Relaxed structures from a DFT study of an O vacancy near the interface of amorphous Al2O3 on bixbyite In2O3(001)

They can include metastable forms and reference structures, such as a clean host or a free molecule. Learned potentials proposed many of the starting structures, and made any amorphous part.

A periodic cell (Al44In48O137, charge -1, net moment 1 μB), relaxed in r2SCAN:
229
Lattice="10.1571 0 0 0 10.1571 0 0 0 26.5713" pbc="T T T"
O 6.487 4.061 0.094
O 1.93 4.532 0.234
O 3.862 9.472 0.319
In 2.642 7.762 0.907
In 7.854 2.706 1.109
In 0.056 4.97 1.067
In 0.174 9.839 1.055
In 5.277 0.56 1.236
In 2.697 2.811 1.197
In 7.558 7.758 1.191
In 5.338 5.453 1.265
O 9.289 1.253 2.076
O 1.152 6.44 2.124
O 4.201 4.022 2.206
O 3.931 6.76 2.246
O 6.276 9.111 2.172
O 1.701 9.177 2.378
O 3.651 1.36 2.506
O 8.71 4.156 2.464
O 9.06 8.674 2.472
O 6.493 1.751 2.601
O 1.354 3.633 2.647
O 6.713 6.381 2.568
In 7.798 0.126 3.335
In 2.647 5.235 3.284
In 0.484 7.763 3.638
In 4.924 2.678 3.746
In 9.957 2.688 3.665
In 5.295 7.839 3.789
In 2.637 0.198 3.925
In 7.773 5.264 4.054
O 1.352 1.712 4.803
O 6.452 3.668 4.821
O 9.123 6.832 4.799
O 8.757 1.267 4.86
O 3.666 4.108 4.887
O 1.744 6.344 4.854
O 6.758 9.23 4.9
O 4.1 1.234 5.224
O 9.214 4.051 5.232
O 1.375 9.107 5.176
O 6.348 6.442 5.272
In 0.189 0.486 6.208
In 2.701 2.696 6.216
In 7.814 2.718 6.232
In 5.25 4.885 6.237
In 0.175 5.586 6.217
In 2.748 7.724 6.178
In 7.771 7.784 6.219
In 5.311 10.026 6.283
O 6.378 1.404 7.209
O 1.286 4.043 7.197
O 4.142 6.422 7.209
O 9.232 9.117 7.158
O 3.698 9.195 7.47
O 1.754 1.268 7.56
O 9.156 1.73 7.627
O 6.829 4.133 7.565
O 8.77 6.364 7.553
O 1.389 6.824 7.617
O 4.047 3.646 7.656
O 6.467 8.772 7.669
In 7.816 0.183 8.426
In 2.707 5.234 8.438
In 0.528 2.701 8.764
In 5.598 2.723 8.799
In 4.907 7.783 8.755
In 9.996 7.78 8.753
In 2.711 0.159 9.085
In 7.806 5.249 9.096
O 6.451 6.82 9.843
O 4.041 1.731 9.929
O 9.143 3.66 9.873
O 1.37 8.758 9.878
O 8.769 9.211 9.94
O 6.825 1.282 9.958
O 1.743 4.125 9.989
O 3.666 6.377 9.967
O 1.281 1.359 10.345
O 6.399 4.067 10.32
O 9.229 6.441 10.333
O 4.12 9.15 10.287
In 5.22 0.53 11.323
In 2.7 2.675 11.349
In 7.814 2.711 11.291
In 0.165 4.88 11.304
In 5.277 5.607 11.287
In 2.707 7.819 11.294
In 7.757 7.793 11.279
In 0.15 9.999 11.307
O 4.163 4.032 12.179
O 6.3 9.13 12.237
O 1.256 6.431 12.345
O 9.21 1.372 12.392
O 6.823 6.374 12.618
O 6.447 1.811 12.652
O 8.777 4.124 12.652
O 4.048 6.882 12.69
O 9.114 8.771 12.653
O 1.702 9.185 12.667
O 1.384 3.647 12.766
O 3.642 1.3 12.854
In 7.697 0.131 13.43
In 2.755 5.274 13.378
In 0.413 7.734 13.802
In 4.939 2.744 13.855
In 10.01 2.736 13.925
In 5.529 7.759 13.931
In 7.887 5.318 14.155
In 2.574 0.065 14.283
O 3.848 4.274 14.825
O 8.929 6.99 14.896
O 6.986 8.977 14.897
O 4.162 9.041 15.023
O 1.077 1.413 15.099
O 6.73 3.576 15.093
O 8.691 1.126 15.22
O 5.799 1.252 15.225
O 2.132 6.292 15.25
O 6.118 6.163 15.266
O 9.351 4.168 15.354
O 1.114 8.902 15.458
Al 7.26 2.003 15.791
Al 8.002 8.081 15.958
Al 4.779 0.143 16.102
Al 10.14 0.178 16.101
Al 6.022 4.745 16.247
O 3.351 1.17 16.304
Al 3.062 4.947 16.284
O 1.614 3.879 16.434
Al 1.917 2.093 16.735
Al 0.068 4.787 16.731
Al 1.682 7.333 16.657
O 9.14 9.065 16.939
O 4.636 4.098 17.131
O 0.133 6.516 17.221
O 7.459 4.882 17.394
O 7.062 7.616 17.369
O 0.623 1.087 17.542
O 7.31 2.061 17.563
O 2.878 6.148 17.635
O 5.58 9.9 17.595
O 1.466 8.523 18.029
O 9.763 3.946 18.326
Al 7.997 3.483 18.409
Al 7.577 6.323 18.402
Al 9.871 8.125 18.365
O 2.446 2.776 18.485
Al 4.166 3.201 18.558
Al 5.853 8.306 18.579
Al 6.518 0.816 18.719
O 4.143 8.021 18.998
Al 0.748 0.701 19.274
O 5.013 1.82 19.386
Al 1.087 3.581 19.364
Al 3.395 6.249 19.387
O 6.186 6.588 19.393
Al 2.59 8.723 19.363
O 8.887 6.949 19.453
O 6.817 9.407 19.609
O 9.739 9.526 19.623
O 6.924 3.907 19.719
O 4.274 4.571 19.655
O 2.449 0.275 19.771
O 7.716 1.444 20.049
O 0.289 2.185 20.172
O 1.868 4.851 20.291
O 2.097 7.309 20.28
Al 5.931 5.308 20.593
Al 8.231 9.828 20.668
Al 3.925 1.019 20.773
Al 6.474 2.565 20.912
O 4.281 6.274 21.21
Al 8.55 6.782 21.254
Al 3.665 4.248 21.415
O 3.088 2.479 21.513
Al 9.243 2.266 21.555
Al 1.643 6.163 21.629
O 5.527 1.22 21.733
O 7.293 5.676 21.73
O 5.429 3.944 21.78
O 7.885 8.368 21.802
O 3.724 9.498 21.765
O 9.154 0.538 22.022
O 10.034 6.114 21.993
O 7.742 2.951 22.104
Al 3.973 7.725 22.195
O 0.131 3.393 22.496
O 2.495 4.682 22.716
Al 1.812 2.86 22.812
O 2.369 7.366 22.839
O 1.473 0.975 22.93
Al 6.916 4.237 23.084
Al 2.914 10.155 23.192
Al 6.928 8.29 23.345
Al 10.146 0.08 23.403
Al 9.924 4.955 23.398
Al 5.719 1.187 23.479
O 5.202 7.749 23.484
O 0.074 8.573 23.946
O 6.89 10.022 23.976
O 4.094 0.915 24.11
O 6.145 2.736 24.154
O 8.404 4.67 24.17
O 6.098 5.398 24.154
O 7.926 7.364 24.433
O 0.825 5.878 24.543
Al 1.718 7.709 24.52
O 1.644 3.147 24.589
O 2.464 9.357 24.644
O 9.478 1.058 24.781
Al 4.81 6.361 24.886
Al 2.314 4.88 25.117
O 4.094 4.588 25.302
Al 7.452 5.786 25.28
Al 7.911 0.355 25.376
O 3.105 6.81 25.401
Al 9.411 7.77 25.401
Al 0.456 2.258 25.57
Al 5.262 3.283 25.572
Al 3.214 0.48 25.738
O 5.995 6.745 26.276
O 0.851 8.072 26.304
O 8.579 9.149 26.311
O 4.216 2.014 26.412
O 1.583 1.177 26.512
O 6.923 1.192 26.499
O 9.57 3.234 26.542
O 8.755 6.349 26.554

A periodic cell (Al44In48O137, charge +1, net moment 1 μB), relaxed in r2SCAN:
229
Lattice="10.1571 0 0 0 10.1571 0 0 0 26.5713" pbc="T T T"
O 9.589 3.18 -0.002
O 6.558 4.012 0.126
O 1.952 4.575 0.195
O 3.856 9.42 0.334
In 2.64 7.713 0.893
In 0.079 4.952 1.013
In 0.183 9.797 1.049
In 7.875 2.667 1.124
In 2.707 2.835 1.134
In 7.582 7.714 1.13
In 5.266 0.532 1.23
In 5.286 5.393 1.159
O 9.293 1.208 2.105
O 1.175 6.407 2.142
O 6.295 9.066 2.134
O 4.188 4.027 2.227
O 3.961 6.783 2.323
O 1.696 9.139 2.406
O 3.635 1.358 2.495
O 8.743 4.13 2.471
O 6.739 6.298 2.498
O 9.048 8.63 2.483
O 6.481 1.706 2.62
O 1.37 3.592 2.636
In 7.79 0.093 3.322
In 2.631 5.201 3.301
In 9.944 2.675 3.647
In 0.478 7.732 3.64
In 5.477 7.697 3.632
In 4.908 2.654 3.732
In 2.535 0.269 3.881
In 7.774 5.212 4.029
O 1.298 1.726 4.836
O 6.431 3.648 4.822
O 9.099 6.807 4.808
O 8.719 1.224 4.873
O 3.645 4.068 4.903
O 1.735 6.336 4.888
O 6.638 9.166 4.856
O 4.05 1.181 5.209
O 9.194 4.02 5.243
O 6.31 6.417 5.232
O 1.39 9.107 5.188
In 0.156 0.478 6.222
In 2.68 2.677 6.234
In 7.788 2.698 6.232
In 5.22 4.863 6.232
In 0.134 5.556 6.233
In 7.735 7.759 6.215
In 2.628 7.711 6.279
In 5.278 10.023 6.291
O 9.198 9.098 7.146
O 6.35 1.393 7.205
O 1.267 4.027 7.209
O 4.103 6.419 7.189
O 3.667 9.176 7.46
O 1.73 1.253 7.571
O 9.132 1.718 7.638
O 6.805 4.127 7.562
O 8.727 6.356 7.556
O 4.029 3.635 7.665
O 1.325 6.78 7.67
O 6.439 8.761 7.651
In 7.787 0.176 8.431
In 2.692 5.209 8.457
In 0.504 2.693 8.78
In 5.585 2.723 8.811
In 4.888 7.771 8.758
In 9.947 7.775 8.778
In 2.691 0.162 9.102
In 7.778 5.245 9.107
O 6.435 6.827 9.846
O 6.81 1.29 9.947
O 4.022 1.734 9.929
O 9.126 3.665 9.874
O 1.349 8.756 9.867
O 8.747 9.211 9.938
O 1.719 4.116 9.994
O 3.65 6.378 9.958
O 1.266 1.358 10.35
O 6.38 4.074 10.322
O 9.203 6.434 10.338
O 4.105 9.153 10.273
In 5.202 0.538 11.331
In 7.805 2.721 11.299
In 0.15 4.884 11.321
In 5.267 5.619 11.306
In 2.693 7.825 11.297
In 7.741 7.795 11.303
In 0.138 10 11.32
In 2.684 2.68 11.364
O 4.141 4.048 12.174
O 6.291 9.143 12.226
O 1.249 6.442 12.334
O 9.199 1.383 12.38
O 6.428 1.827 12.626
O 6.816 6.376 12.624
O 8.768 4.133 12.661
O 4.04 6.895 12.683
O 9.113 8.773 12.651
O 1.704 9.202 12.653
O 3.632 1.32 12.846
O 1.372 3.662 12.768
In 7.686 0.151 13.43
In 2.741 5.289 13.396
In 4.939 2.773 13.849
In 0.425 7.745 13.818
In 9.998 2.753 13.948
In 5.513 7.769 13.948
In 7.894 5.332 14.182
In 2.554 0.097 14.288
O 3.884 4.321 14.829
O 8.942 7.003 14.9
O 6.986 8.985 14.872
O 4.16 9.088 15.009
O 1.078 1.456 15.108
O 6.736 3.602 15.073
O 8.691 1.152 15.197
O 5.811 1.288 15.18
O 2.122 6.327 15.236
O 6.12 6.179 15.272
O 9.373 4.192 15.38
O 1.114 8.95 15.435
Al 7.266 2.033 15.786
Al 8.005 8.105 15.941
Al 4.774 0.21 16.072
Al 10.146 0.21 16.108
Al 6.017 4.748 16.248
O 3.349 1.223 16.306
Al 3.103 4.986 16.298
O 1.649 3.931 16.454
Al 1.729 7.364 16.667
Al 1.915 2.142 16.773
Al 0.091 4.81 16.77
O 9.134 9.089 16.919
O 4.642 4.106 17.157
O 0.19 6.54 17.25
O 7.049 7.646 17.343
O 7.474 4.894 17.373
O 7.337 2.11 17.549
O 5.649 9.995 17.521
O 0.612 1.126 17.553
O 3.043 6.262 17.588
O 1.448 8.588 17.986
Al 9.852 8.138 18.337
Al 8.025 3.514 18.425
O 9.797 3.991 18.385
Al 7.469 6.327 18.383
O 2.422 2.826 18.533
Al 5.875 8.439 18.473
Al 4.149 3.235 18.601
Al 6.535 0.879 18.705
O 4.191 8.229 18.944
O 5.952 6.511 19.23
Al 0.73 0.723 19.29
Al 3.798 6.426 19.296
Al 2.584 8.772 19.297
O 5.005 1.835 19.382
O 8.777 6.974 19.421
Al 1.096 3.598 19.485
O 6.833 9.434 19.567
O 9.736 9.523 19.626
O 6.907 3.936 19.703
O 4.202 4.593 19.711
O 2.427 0.294 19.783
O 7.705 1.468 20.026
O 2.19 7.262 20.104
O 0.273 2.187 20.216
O 1.82 4.727 20.644
Al 5.9 5.294 20.6
Al 8.219 9.874 20.657
Al 3.935 1.02 20.773
Al 6.498 2.577 20.912
O 4.379 6.359 21.194
Al 8.498 6.833 21.228
Al 1.549 6.326 21.438
O 3.093 2.438 21.54
Al 3.623 4.231 21.501
Al 9.316 2.296 21.648
O 5.554 1.218 21.731
O 7.252 5.73 21.692
O 5.441 3.938 21.782
O 7.854 8.412 21.792
O 3.734 9.492 21.769
O 9.995 6.178 21.942
O 9.146 0.555 22.038
O 7.787 2.998 22.082
Al 4 7.734 22.212
O 0.221 3.402 22.592
O 2.353 7.311 22.74
Al 1.905 2.813 22.935
O 1.468 0.946 22.959
Al 6.905 4.237 23.072
O 2.817 4.474 23.092
Al 2.92 10.148 23.185
Al 6.923 8.306 23.344
Al 10.142 0.053 23.401
Al 9.939 4.992 23.36
Al 5.71 1.181 23.476
O 5.204 7.757 23.523
O 0.1 8.542 23.931
O 6.878 10.02 23.991
O 4.086 0.909 24.12
O 8.413 4.694 24.124
O 6.159 2.725 24.157
O 6.092 5.385 24.158
O 7.936 7.373 24.421
O 0.865 5.858 24.492
Al 1.737 7.641 24.46
O 2.502 9.287 24.613
O 1.702 3.016 24.713
O 9.471 1.013 24.794
Al 4.848 6.386 24.894
Al 2.418 4.801 25.022
Al 7.481 5.785 25.242
O 3.134 6.777 25.338
Al 7.902 0.329 25.382
Al 9.439 7.756 25.378
Al 0.451 2.179 25.602
Al 5.328 3.233 25.617
O 4.209 4.609 25.587
Al 3.207 0.42 25.735
O 6.043 6.755 26.282
O 0.866 8.042 26.309
O 8.597 9.123 26.312
O 4.233 1.964 26.426
O 6.925 1.16 26.521
O 8.792 6.32 26.518
O 1.574 1.089 26.554

A periodic cell (Al44In48O137, charge +2), relaxed in r2SCAN:
229
Lattice="10.1571 0 0 0 10.1571 0 0 0 26.5713" pbc="T T T"
O 9.616 3.178 0.002
O 6.573 3.999 0.124
O 1.972 4.606 0.203
O 3.86 9.423 0.352
In 2.655 7.718 0.903
In 0.093 4.958 1.003
In 0.192 9.797 1.032
In 7.893 2.663 1.105
In 2.714 2.854 1.114
In 5.286 5.377 1.122
In 7.614 7.714 1.08
In 5.277 0.544 1.214
O 9.3 1.2 2.108
O 6.322 9.063 2.095
O 4.183 4.063 2.235
O 1.208 6.41 2.156
O 6.798 6.253 2.437
O 3.984 6.844 2.435
O 1.694 9.147 2.418
O 3.635 1.376 2.486
O 8.758 4.122 2.464
O 9.046 8.626 2.49
O 6.478 1.704 2.618
O 1.38 3.585 2.642
In 7.783 0.095 3.306
In 2.624 5.197 3.328
In 5.614 7.639 3.538
In 9.931 2.675 3.634
In 0.474 7.732 3.645
In 4.903 2.655 3.724
In 2.468 0.339 3.846
In 7.779 5.186 4.018
O 6.419 3.65 4.818
O 9.074 6.806 4.806
O 6.494 9.145 4.819
O 8.686 1.2 4.876
O 1.258 1.743 4.853
O 3.632 4.047 4.907
O 1.722 6.35 4.917
O 4.017 1.15 5.187
O 9.181 4.01 5.24
O 6.277 6.416 5.193
O 1.42 9.117 5.184
In 0.136 0.477 6.232
In 2.661 2.673 6.248
In 7.772 2.7 6.238
In 5.197 4.86 6.233
In 7.702 7.752 6.216
In 0.099 5.542 6.252
In 5.251 10.056 6.324
In 2.527 7.713 6.367
O 9.175 9.088 7.126
O 6.334 1.41 7.208
O 1.248 4.019 7.209
O 4.067 6.431 7.159
O 3.644 9.169 7.437
O 8.686 6.356 7.549
O 1.715 1.244 7.57
O 9.116 1.715 7.634
O 6.782 4.138 7.553
O 6.418 8.771 7.635
O 4.013 3.636 7.663
O 1.268 6.744 7.715
In 7.772 0.182 8.442
In 2.675 5.191 8.474
In 0.484 2.689 8.794
In 5.567 2.732 8.829
In 4.873 7.765 8.759
In 9.905 7.774 8.802
In 2.669 0.167 9.118
In 7.756 5.245 9.118
O 6.419 6.834 9.841
O 6.79 1.295 9.943
O 4.002 1.733 9.924
O 9.104 3.666 9.87
O 3.637 6.377 9.942
O 1.332 8.755 9.855
O 8.726 9.213 9.936
O 1.699 4.107 9.997
O 1.248 1.356 10.35
O 6.363 4.079 10.322
O 9.176 6.43 10.342
O 4.092 9.153 10.254
In 5.184 0.538 11.338
In 7.792 2.724 11.309
In 0.133 4.884 11.331
In 5.252 5.621 11.316
In 2.677 7.825 11.297
In 7.721 7.797 11.319
In 0.124 10.002 11.333
In 2.669 2.678 11.378
O 4.126 4.048 12.167
O 6.275 9.146 12.225
O 1.238 6.445 12.326
O 9.183 1.385 12.378
O 6.411 1.83 12.62
O 6.803 6.372 12.625
O 9.102 8.773 12.649
O 1.698 9.206 12.646
O 8.754 4.135 12.661
O 4.029 6.898 12.674
O 3.624 1.317 12.84
O 1.354 3.663 12.766
In 7.668 0.156 13.438
In 2.727 5.289 13.398
In 0.42 7.745 13.822
In 4.932 2.772 13.858
In 9.988 2.752 13.957
In 5.499 7.763 13.96
In 7.887 5.333 14.189
In 2.55 0.096 14.293
O 3.868 4.313 14.821
O 8.937 7.004 14.896
O 6.981 8.978 14.869
O 4.156 9.087 15.01
O 1.077 1.459 15.105
O 6.732 3.6 15.075
O 8.69 1.155 15.193
O 5.818 1.28 15.17
O 2.124 6.332 15.23
O 6.11 6.172 15.271
O 9.372 4.198 15.379
O 1.112 8.955 15.428
Al 7.266 2.034 15.789
Al 8.009 8.11 15.941
Al 4.777 0.209 16.07
Al 10.148 0.214 16.109
O 3.353 1.228 16.294
Al 6.026 4.748 16.258
Al 3.107 4.984 16.297
O 1.65 3.934 16.454
Al 1.736 7.363 16.667
Al 1.92 2.146 16.771
Al 0.093 4.813 16.771
O 9.137 9.094 16.918
O 4.644 4.104 17.152
O 0.194 6.545 17.247
O 7.053 7.644 17.339
O 7.483 4.894 17.374
O 7.341 2.113 17.549
O 5.654 9.997 17.519
O 0.62 1.13 17.552
O 3.049 6.262 17.584
O 1.458 8.592 17.979
Al 9.861 8.143 18.334
Al 8.036 3.514 18.427
O 9.806 3.996 18.389
Al 7.48 6.329 18.381
O 2.431 2.829 18.532
Al 5.885 8.442 18.47
Al 4.157 3.236 18.6
Al 6.543 0.88 18.703
O 4.202 8.229 18.942
O 5.964 6.513 19.232
Al 0.742 0.728 19.288
Al 3.81 6.426 19.29
Al 2.595 8.776 19.288
O 5.016 1.838 19.383
O 8.788 6.976 19.419
Al 1.108 3.603 19.486
O 6.845 9.435 19.564
O 9.75 9.526 19.625
O 6.92 3.94 19.706
O 4.214 4.594 19.71
O 2.441 0.296 19.784
O 7.717 1.47 20.022
O 2.203 7.268 20.101
O 0.289 2.192 20.22
Al 5.912 5.294 20.596
Al 8.233 9.878 20.65
O 1.835 4.728 20.657
Al 3.946 1.025 20.769
Al 6.512 2.577 20.908
O 4.389 6.353 21.196
Al 8.509 6.834 21.221
Al 1.558 6.334 21.428
O 3.109 2.442 21.549
Al 3.637 4.24 21.504
Al 9.334 2.3 21.649
O 5.567 1.219 21.728
O 7.261 5.735 21.7
O 5.455 3.94 21.784
O 7.871 8.414 21.79
O 3.75 9.493 21.773
O 10.008 6.183 21.942
O 9.162 0.558 22.037
O 7.805 3.001 22.079
Al 4.014 7.736 22.2
O 0.242 3.401 22.606
O 2.371 7.306 22.739
Al 1.927 2.816 22.944
O 1.487 0.95 22.978
Al 6.919 4.243 23.057
O 2.844 4.474 23.112
Al 2.94 10.15 23.187
Al 6.939 8.305 23.334
Al 0.002 0.054 23.394
Al 9.957 4.996 23.353
Al 5.723 1.179 23.469
O 5.218 7.753 23.521
O 0.126 8.544 23.932
O 6.888 10.015 23.988
O 4.105 0.907 24.131
O 8.431 4.694 24.117
O 6.179 2.719 24.155
O 6.102 5.374 24.169
O 7.948 7.375 24.423
Al 1.762 7.641 24.449
O 0.875 5.87 24.498
O 2.524 9.283 24.618
O 1.726 3.023 24.729
O 9.486 1.01 24.793
Al 4.867 6.406 24.88
Al 2.434 4.808 25.019
Al 7.504 5.779 25.226
Al 7.917 0.325 25.369
O 3.154 6.784 25.351
Al 9.469 7.746 25.36
Al 0.465 2.176 25.591
Al 5.344 3.235 25.602
O 4.226 4.615 25.617
Al 3.217 0.417 25.734
O 6.05 6.764 26.285
O 0.879 8.046 26.329
O 8.621 9.118 26.3
O 4.248 1.97 26.429
O 6.948 1.144 26.526
O 8.816 6.311 26.506
O 1.587 1.089 26.557

A periodic cell (Al44In48O137, charge +2), relaxed in HSE06:
229
Lattice="10.1571 0 0 0 10.1571 0 0 0 26.5713" pbc="T T T"
O 9.592 3.174 0.01
O 6.503 3.942 0.189
O 1.948 4.564 0.192
O 3.844 9.444 0.37
In 2.656 7.734 0.911
In 0.089 4.948 1.007
In 7.881 2.651 1.115
In 2.706 2.851 1.135
In 5.3 5.376 1.147
In 7.62 7.719 1.087
In 0.187 9.805 1.051
In 5.271 0.547 1.22
O 9.289 1.202 2.124
O 6.326 9.06 2.097
O 4.165 4.08 2.247
O 1.208 6.405 2.156
O 6.808 6.258 2.445
O 3.99 6.855 2.443
O 1.683 9.155 2.434
O 3.625 1.383 2.503
O 8.752 4.116 2.472
O 9.043 8.63 2.504
O 6.46 1.689 2.631
O 1.373 3.588 2.656
In 7.774 0.097 3.313
In 2.615 5.2 3.336
In 5.625 7.637 3.537
In 9.923 2.676 3.642
In 0.472 7.727 3.646
In 4.892 2.66 3.729
In 2.458 0.345 3.861
In 7.778 5.183 4.027
O 6.41 3.652 4.821
O 9.072 6.802 4.813
O 6.476 9.138 4.822
O 8.68 1.201 4.88
O 1.247 1.74 4.861
O 3.627 4.044 4.915
O 1.714 6.353 4.92
O 4.01 1.148 5.194
O 9.17 4.01 5.247
O 6.278 6.413 5.194
O 1.419 9.115 5.19
In 0.127 0.478 6.237
In 7.763 2.699 6.24
In 5.191 4.862 6.236
In 7.697 7.748 6.223
In 2.653 2.676 6.255
In 0.091 5.542 6.255
In 5.247 10.057 6.327
In 2.513 7.711 6.377
O 9.167 9.09 7.125
O 6.33 1.407 7.209
O 1.242 4.022 7.214
O 4.056 6.431 7.16
O 3.642 9.165 7.431
O 1.708 1.247 7.574
O 9.11 1.714 7.635
O 6.773 4.136 7.554
O 8.682 6.357 7.552
O 6.412 8.772 7.633
O 4.008 3.641 7.666
O 1.257 6.743 7.715
In 7.765 0.184 8.442
In 2.67 5.193 8.476
In 0.475 2.693 8.796
In 5.561 2.735 8.829
In 4.865 7.768 8.758
In 9.898 7.776 8.804
In 2.66 0.17 9.12
In 7.749 5.245 9.118
O 6.408 6.832 9.837
O 6.785 1.304 9.936
O 3.998 1.733 9.926
O 9.098 3.671 9.872
O 3.63 6.385 9.938
O 1.325 8.759 9.853
O 8.722 9.214 9.927
O 1.688 4.111 9.994
O 4.08 9.158 10.248
O 1.244 1.361 10.346
O 6.357 4.083 10.316
O 9.168 6.431 10.338
In 5.179 0.542 11.332
In 7.783 2.73 11.308
In 0.128 4.89 11.332
In 5.244 5.623 11.312
In 2.671 7.829 11.297
In 7.711 7.8 11.311
In 0.117 10.009 11.324
In 2.666 2.686 11.375
O 4.116 4.057 12.166
O 6.277 9.157 12.21
O 1.234 6.448 12.339
O 9.171 1.388 12.372
O 6.403 1.83 12.613
O 6.793 6.377 12.614
O 9.094 8.782 12.628
O 1.688 9.213 12.634
O 8.75 4.138 12.655
O 4.023 6.898 12.669
O 3.617 1.325 12.834
O 1.348 3.67 12.759
In 7.663 0.158 13.43
In 2.727 5.292 13.404
In 0.399 7.764 13.804
In 4.923 2.765 13.854
In 9.986 2.753 13.947
In 5.499 7.76 13.95
In 7.881 5.33 14.181
In 2.545 0.092 14.286
O 3.867 4.304 14.818
O 6.982 8.969 14.85
O 8.929 7.002 14.872
O 4.164 9.1 14.981
O 1.065 1.451 15.091
O 6.728 3.6 15.072
O 8.678 1.152 15.186
O 5.812 1.288 15.172
O 2.139 6.311 15.246
O 6.116 6.168 15.26
O 9.366 4.189 15.366
O 1.103 8.95 15.406
Al 7.262 2.034 15.789
Al 8.001 8.098 15.927
Al 4.773 0.209 16.06
Al 10.146 0.203 16.095
Al 6.015 4.745 16.249
O 3.339 1.215 16.268
Al 3.098 4.969 16.299
O 1.641 3.917 16.448
Al 1.724 7.322 16.68
Al 1.915 2.132 16.761
Al 0.083 4.794 16.763
O 9.135 9.08 16.9
O 4.637 4.102 17.151
O 0.175 6.525 17.234
O 7.047 7.645 17.334
O 7.467 4.894 17.376
O 0.624 1.11 17.54
O 5.64 10 17.517
O 7.334 2.11 17.551
O 3.03 6.237 17.6
O 1.446 8.564 17.977
Al 9.846 8.14 18.322
Al 8.021 3.515 18.424
O 9.793 3.983 18.379
Al 7.47 6.33 18.379
O 2.426 2.82 18.524
Al 5.877 8.443 18.465
Al 4.15 3.237 18.602
Al 6.53 0.883 18.706
O 4.194 8.217 18.929
O 5.962 6.513 19.236
Al 0.738 0.719 19.279
Al 3.799 6.42 19.298
Al 2.588 8.762 19.282
O 5.004 1.837 19.385
O 8.781 6.976 19.413
Al 1.1 3.594 19.475
O 6.836 9.439 19.556
O 9.738 9.525 19.609
O 6.914 3.934 19.71
O 4.212 4.592 19.712
O 2.432 0.28 19.779
O 7.705 1.466 20.033
O 2.209 7.266 20.114
O 0.277 2.184 20.206
O 1.827 4.725 20.636
Al 5.907 5.293 20.598
Al 8.228 9.874 20.642
Al 3.934 1.022 20.771
Al 6.498 2.579 20.914
O 4.382 6.351 21.195
Al 8.508 6.832 21.217
Al 1.569 6.322 21.437
O 3.095 2.438 21.541
Al 3.627 4.232 21.495
Al 9.312 2.29 21.631
O 5.548 1.227 21.733
O 7.262 5.73 21.694
O 5.446 3.944 21.789
O 7.862 8.412 21.784
O 3.743 9.496 21.782
O 10.012 6.186 21.936
O 9.162 0.55 22.03
O 7.788 2.991 22.089
Al 4.009 7.734 22.202
O 0.22 3.4 22.58
O 2.375 7.303 22.75
Al 1.9 2.813 22.922
O 1.483 0.947 22.974
Al 6.918 4.246 23.062
O 2.809 4.471 23.087
Al 2.938 10.155 23.195
Al 9.965 4.997 23.342
Al 6.927 8.32 23.328
Al 10.156 0.058 23.396
Al 5.712 1.193 23.474
O 5.217 7.747 23.518
O 0.134 8.551 23.943
O 6.878 10.027 23.988
O 4.097 0.914 24.14
O 8.436 4.721 24.108
O 6.167 2.727 24.17
O 6.114 5.384 24.177
O 7.95 7.419 24.426
O 0.886 5.867 24.494
Al 1.77 7.643 24.459
O 2.521 9.292 24.626
O 1.693 3.022 24.706
O 9.476 1.011 24.793
Al 4.856 6.386 24.895
Al 2.411 4.786 25.011
Al 7.517 5.832 25.195
Al 7.909 0.326 25.371
O 3.156 6.805 25.387
Al 9.475 7.775 25.373
Al 0.45 2.182 25.596
Al 5.315 3.233 25.611
O 4.205 4.618 25.575
Al 3.203 0.428 25.743
O 6.055 6.743 26.296
O 0.877 8.063 26.348
O 8.623 9.132 26.317
O 4.222 1.971 26.44
O 6.943 1.129 26.54
O 8.817 6.327 26.5
O 1.568 1.1 26.566
